1. methylated amorphous SiO2 with 2.8 × 10¹⁴ Si-CH3/cm² and 1.4 × 10¹⁴ OH/cm² (SiOCH model), bis(cyclopentadienyl)cobalt adsorbed on a full inhibitor layer of (dimethylamino)trimethylsilane (bound by SiMe3(NMe2) + H* → SiC3H9* + C2H7N; 0.7 per nm²), 1.45 nm² supercell: transition-state theory on HSE06-D3(BJ)//r²SCAN+rVV10 (remark: not checked against measurements; one patch of a glass that a learned potential made; the slab may have a lower form; with estimated vibrations) Arrhenius activation energy for molecular desorption (250 °C) 0.56 eV, common logarithm of k_des in s⁻¹ for the molecularly adsorbed species leaving intact at 150 °C 9.5, common logarithm of k_des in s⁻¹ for the molecularly adsorbed species leaving intact at 250 °C 10.8, common logarithm of k_des in s⁻¹ for the molecularly adsorbed species leaving intact at 350 °C 11.6